{"compound": "LaAuSi", "space_group": "P-6m2", "system": "Y substituting for La, 1 in 8", "method": "SOGGA", "substitution energy [eV]": 0.0}
{"compound": "Y-Pt-Ga compound YPt₂Ga", "system": "(10-10)-oriented film, about 11 Å thick, orientation given in the ordered crystal's axes, with gold in place of the outermost platinum", "method": "rev-vdW-DF2", "theoretical band gap [eV]": 0.0}
{"compound": "Fe-Pt compound FePt₅", "space_group": "P4/mmm, #123", "method": "r²SCAN", "net magnetic moment [μB per atom]": 0.7}
{"compound": "SrAgP", "space_group": "P63/mmc", "method": "DD-r²SCANH", "theoretical widest gap near the Fermi level [eV]": 1.067, "theoretical gap between filled and empty levels [eV]": 1.067}
{"compound": "indium gallium nitride In₆GaN₇", "space_group": "R-3, #148", "method": "HISS", "theoretical widest gap near the Fermi level [eV]": 2.190, "theoretical gap between filled and empty levels [eV]": 2.190}
{"compound": "Cu3AgBi2O6", "space_group": "P21/c", "method": "r²SCAN", "volume [Å³ per atom]": 14}
{"compound": "magnesium yttrium bismuth oxide Mg₂YBiO₆", "space_group": "R3, #146", "system": "neutral Y vacancy, 40-atom supercell, elemental reference states", "method": "r²SCAN+D3(BJ)-ATM", "formation energy [eV]": 14.3}
{"compound": "Pd₈SbTe₂", "space_group": "C2/m, #12", "system": "(1 0 0) face, 7.1 Å thick film", "method": "optPBE-vdW", "remark": "doubtful: it includes the strain energy of another functional's geometry", "surface energy [J/m²]": 0.6}